DFT results

Calculations on the reaction Ge-Se + H2S → Ge-SH + H-Se of one molecule with one Ge-Se bond in a-GeSe2 (after reaction, site: 2.38 Å Ge–Se bond selected for low product energy, Ge coordinated by 4 Se, leaving Se by 2 Ge, angle to the bond 81°) with r2SCAN+rVV10 (remark: a learned potential made the glass) yield a separation between the Ge under attack and the departing Se of 4.25 Å, a Ge–S_mol distance at the attacked Ge of 2.24 Å, a distance between the attacking molecule's sulfur and the transferring hydrogen of 2.46 Å and an interatomic distance between the departing Se and the migrating H of 1.48 Å.